Computed values

We ran PBEsol on vacancy-assisted diffusion of substitutional vanadium on Cu sites in copper (Cu) (path: the lowest for long-range travel) (remark: this method missed its lab check) and found that its energy barrier to migration with the cell volume changed hydrostatically by -1.5% is 0.780 eV, its energy barrier to migration with the cell volume changed hydrostatically by +1.5% is 0.730 eV, its migration energy at -2% biaxial strain in the (111) plane for the most favorable orientation is 0.778 eV, its migration energy at +2% biaxial strain in the (111) plane for the most favorable orientation is 0.706 eV, its diffusion barrier for the most favourable orientation under uniaxial [100] loading, strain -1% is 0.720 eV and its diffusion barrier for the most favourable orientation under uniaxial [100] loading, strain +1% is 0.694 eV. When an ordered monolayer of the phosphonic acid C8H19O3P (R-PO(OH)2 → RPO3H* + H*, R = octyl, H* on a surface anion) on pristine (001) facet of monoclinic-phase WO₃ (1.84 molecules per nm², 1 per cell) is calculated with rev-vdW-DF2 (remark: this kind of calculation missed its lab check; protons moved, so the layer isn't quite the equation's product), the ML thickness (top atom of uncoated substrate to top atom of film, leaving out H) is 4.9 angstrom. When gaseous SiBr3 (name: tribromosilyl radical) is calculated with r²SCAN-D4//ωB97X-D3(BJ) (remark: not checked against measurements), the vertical IP is 8.71 eV, the E(neutral) − E(anion) with both at the neutral equilibrium geometry is 1.95 eV, the adiabatic EA is 2.90 eV and the negative-ion vertical detachment energy is 3.58 eV. When a free-standing [111] nanowire (d = 0.96 nm) of rhodium aluminide (RhAl) (Pm3̄m, no. 221) (28 atoms per repeat, as Al14Rh14, 300 K, current along the wire) is calculated with RPBE on rescaled r²SCAN geometries (remark: not checked against measurements), the ballistic conductance at E − EF = -0.2 eV is 1.87 G₀, the ballistic conductance at E − EF = -0.1 eV is 3.22 G₀, the ballistic conductance at E − EF = +0.1 eV is 3.07 G₀ and the ballistic conductance at E − EF = +0.2 eV is 3.73 G₀. When chemical (antisite) disorder in Al₅W (P6₃22, no. 182) (long-range order parameter -0.01, where 1 is ordered and 0 random) is calculated with r²SCAN on PBEsol geometries (remark: a cell changed shape, which a film might not allow), the approximate Al share of the projected DOS at the Fermi level is 30 % and the approximate W share of the projected DOS at the Fermi level is 70 %. We ran ωB97M-V/SMD//B3LYP-D4 on the aqueous cleavage of the Si-As bond of Si(OH)3-AsH2 (a cluster model of arsenic-doped silicon) by HF (3 further explicit waters, etchant at 1 mol/L, associative path) (remark: this method missed its lab check) and found that its Eel(reactant complex) − Eel(separated reactants) is -31.0 kJ/mol, its ΔE‡_el (separated reactants → TS1, Si-F bond formation) is -3.0 kJ/mol, its electronic energy ΔE of the first intermediate (an adduct) with the separated reactants as zero is -32.9 kJ/mol, its electronic energy of TS2 (Si-As bond cleavage) relative to the separated reactants is -10.2 kJ/mol, its electronic energy of the bond-cleaved second intermediate (new substituent at the center) measured from the reactants at infinite separation is -21.3 kJ/mol and its electronic energy change from the separate reactants to transition state 3 (2 hydrogen transfers) is -18.4 kJ/mol. When Zr₅Sn₃Se (P6₃/mcm, no. 193) (r2SCAN structure) is calculated with LAK + Boltzmann transport with a constant mean free path (remark: not checked against measurements), the transverse orbital magnetoresistance Δρ/ρ at Bλ = 100 T nm (averaged over three axes) is 2.8 %, the transverse orbital magnetoresistance Δρ/ρ at Bλ = 1000 T nm (averaged over three axes) is 74 %, the three-axis-averaged longitudinal orbital magnetoresistance at Bλ = 100 T·nm is 1.2 % and the three-axis-averaged longitudinal orbital magnetoresistance at Bλ = 1000 T·nm is 28 %. When gaseous IrBr3 (name: iridium tribromide) is calculated with ωB97X-D3(BJ), the ZPVE is 0.066 eV. We ran DD-PBE0 on interstitial F in amorphous Ga-Zn-O with an Ga/Zn atomic ratio of 1/5 (at a site where it rests at charge -1 as a fluoride ion, with F bonded to Zn at 1.95 Å, Zn at 2.02 Å, Zn at 2.21 Å, Fermi level at the conduction band minimum, against ½F2) (remark: a learned potential made the glass; not checked against measurements; one site in one model) and found that its energy of formation for charge state -1 is -4.40 eV. We ran rev-vdW-DF2 on r²SCAN+rVV10 geometries on Hf single atom + V_S(top) in free-standing 1T-HfS₂ monolayer (remark: not checked against measurements) and found that its ΔE‡ for downward passage through the sheet, relative to the landing site on the upper face is 2.13 eV and its penetration barrier from below, relative to the landing site is 2.40 eV. When the gas-phase dissociative ionization e⁻ + AlMe2(SMe) → AlMe(SMe) + CH3⁺ + 2 e⁻ is calculated with ωB97M-V//ωB97X-D3(BJ) (remark: not checked against measurements), the reaction threshold energy from thermochemistry at 0 K is 13.34 eV. We ran LDA on O-deficient Ge-doped monoclinic Hf₀.₅Zr₀.₅O₂ (P21/c), 6.25% of cations replaced by Ge and 1.56% of O sites vacant without charge compensation (stress-free, one quasi-random Hf15Zr15Ge2O63 cell) (remark: not checked against measurements) and found that its pseudocubic short-axis length is 5.056 angstrom, its median of the three pseudocubic lattice parameters is 5.145 angstrom and its max(apc, bpc, cpc) is 5.239 angstrom. We ran B3LYP-D4/C-PCM on the aqueous Ge(SiH₃)(OH)₂-SiH₃ + HF₂⁻ reaction (Ge–Si cleavage, SiGe cluster model) (2 further explicit waters, etchant at 1 mol/L, associative path) (remark: this method missed its lab check; ωB97M-V's barriers for Ge and SiGe are far above those from measured etch rates) and found that its Gibbs energy change at 25 °C on going from the structure at the foot of the ωB97M-V barrier to the one at its top is 148.5 kJ/mol. We ran scalar-relativistic LDA on an isolated neutral V–Se atom pair (lowest electronic state found, relative to the separate atoms) (remark: not checked against measurements) and found that its pair interaction energy at an interatomic distance of 2 Å is -5.033 eV. We ran PBEsol (partly with r²SCAN force constants) + T-matrix and Boltzmann transport on Ge on the Ga site in gallium phosphide (GaP) (charge +1, no free-carrier scattering, 1e20 defects/cm³) (remark: the same calculation in r2SCAN missed its lab check on dopants that give free carriers) and found that its κL (300 K, defect mass perturbation only) is 96.6 W/m-K. When gaseous SiO⁺ (doublet, cation of: silicon monoxide) is calculated with ωB97X-D3(BJ), the Si–O separation is 1.520 angstrom. We ran LAK on r²SCAN geometries on an O atom (bonded to 2 In and 1 Ga at 1.87 to 2.23 Å) in amorphous In-Ga-Zn oxide (In:Ga:Zn = 3:1:2) (defect-free, quenched sample 3) (remark: such values missed their lab check; a learned potential made the glass) and found that its C_Q (e²qQ/h) of ¹⁷O is 4.88 MHz. We ran rev-vdW-DF2//r²SCAN+rVV10 on the reaction Mo(MeCp)(CO)2(NO) → Mo(MeCp)(CO)(NO)* + CO (Mo(MeCp)(CO)2(NO) = dicarbonyl(methylcyclopentadienyl)(nitrosyl)molybdenum) at a full inhibitor layer of acetylacetone (enol) (bound by Hacac + OH* → C5H7O2* + H2O; 3.6 per nm²), less one molecule per cell, on a-Al₂O₃ with an OH site density of 7.2 sites/nm² (1.11 nm² cell) (remark: not checked against measurements; one patch of a glass that a learned potential made; the slab has a lower form) and found that its ETS relative to the separated reactants is 1.69 eV, its surface reaction barrier starting from the adsorbed state is 2.27 eV, its ΔETS, inhibited minus uninhibited surface, each at its best site is 1.35 eV, its reaction energy from the separated reactants to the adsorbed products is 1.49 eV and its reaction energy from the separated reactants to the separated products is 1.62 eV. We ran RPBE-D3//r²SCAN+rVV10 on AlMe3 adsorbed on Ge(100)-(2×1), with one SH and one H on each dimer, and every SH on the same side of the row (coverage 0.78 per nm², intact) (remark: not checked against measurements; counts from the monomer, though the vapour can be largely dimers; at best metastable, as a reacted form is lower in r2SCAN+rVV10) and found that its adsorption energy, defined as E(adsorbate/surface) − E(surface) − E(free adsorbate) is -0.72 eV. When the gas-phase dissociation GaMe(SiMe3) → Ga(SiMe3) + CH3 is calculated with PBE0-D3(BJ)//ωB97X-D3(BJ) (remark: not checked against measurements), the bond dissociation energy at 0 K is 1.86 eV. We ran RPBE ΔSCF on r²SCAN+rVV10 geometries on a surface Ti atom (bonded to 5 N, and to N of the adsorbate; 0.1 Å below the adsorbate-free surface's top heavy atom) beside intact adsorbed HNMe2 on clean TiN(100) surface (coverage 0.86 per nm²) (remark: its lab check passed, but had no case like this) and found that its ΔEB(Ti 2p3/2) relative to the substrate line is 0.13 eV. When the Si–H bond-breaking reaction of silicon with H₃PO₄ in aqueous media (cluster model: SiH(SiH₃)₂–H) (3 further explicit waters, etchant at 1 mol/L, direct path with no adduct) is calculated with PBE0-D3(BJ)/SMD//B3LYP-D4 (remark: this method missed its lab check), the Δ‡G at 25 °C (greatest increase from the reactants or any preceding local minimum) is 103.8 kJ/mol and the log10 k (Eyring, per bond, k in s⁻¹, 25 °C, 1 M etchant) is -5.4. We ran rev-vdW-DF2 on H absorbed interstitially just beneath the NiAl(110) surface with Al/Ni termination (1.4 H atoms/nm², most stable site up to 2.15 Å deep) and found that its smallest of the three hydrogen vibration frequencies in the rigid-lattice approximation is 610 1/cm, its middle of the three vibrational frequencies of H (host atoms fixed) is 663 1/cm and its frequency ν of the stiffest of the three localized H modes with the host held fixed is 1624 1/cm. We ran PBEsol ΔSCF on r²SCAN geometries on Pd on the Zr site in baddeleyite (zirconia) (charge -2, atom: Zr with 7 O at 1.96 to 2.30 Å, 4.1 Å from the defect) (remark: such values missed their lab check, which had only other elements) and found that its ΔBE(Zr 3d) vs. defect-free bulk is -0.65 eV.